{"compound": "hydroxyl-terminated α-Al2O3(0001) at a bridging OH coverage of 15.3 nm⁻²", "system": "C atom (in a molecule with no bond to the surface; bonded to H and 2 C; one of 5 alike) of intact adsorbed SiPh(OMe)3, coverage 0.73 per nm²", "method": "r2SCAN+rVV10", "bond length C-H [Å]": 1.09, "shortest bond length C-C [Å]": 1.39, "longest bond length C-C [Å]": 1.40, "height above the adsorbate-free surface's top heavy atom [Å]": 3.2}
{"compound": "Sc(Me-amd)3 adsorbed on Sc/Si-terminated ScSi(010) (axes c < a < b)", "system": "Me-amd: N,N'-dimethylacetamidinate", "method": "r2SCAN+rVV10//rev-vdW-DF2", "remark": "the same calculation in rev-vdW-DF2 missed its lab check", "adsorption energy (negative if bound) [eV]": -4.23, "formation energy (against Sc(s), CH4(g), NH3(g) and H2(g)) [eV]": 7.34}
{"compound": "SH/H-terminated Ge(100)-(2×1) (one of each per dimer, all SH on the same side of the dimer row)", "system": "band of the Hf-Cl stretch of Cl bonded to Hf (the higher in wavenumber of 2 such; one mode per cell) at the reacting site after the step S-H* + HfCl4 → S-HfCl3* + HCl, 1.3 nm² cell", "method": "DFT-PBEsol", "remark": "the product may have lower forms", "harmonic wavenumber [cm-1]": 394}
{"compound": "the aqueous cleavage of the Al-P bond of Al(OH)2(H2O)-PH2 (a cluster model of AlP) by OH⁻", "system": "3 further explicit waters, etchant at 1 mol/L, hydrolysis", "method": "ωB97M-V/SMD//B3LYP-D4", "remark": "this method missed its lab check; in ωB97M-V/SMD it lies below a neighboring minimum, so is no barrier from that side; includes the metal's uptake of water; the metal may hold too few waters", "Gibbs energy of the second transition state relative to the separated reactants (H transfer, 25 °C) [kJ/mol]": -61.4}